Simulation summary

G0W0@ωB97X-D3(BJ)//ωB97X-D3(BJ) run on gaseous GaMe2(StBu), name: (tert-butanethiolato)dimethylgallium (remark: not checked against measurements) finished: IE of occupied level 14, numbered from the top with degenerate levels merged = 25.6 eV, IE of occupied level 15, numbered from the top with degenerate levels merged = 25.8 eV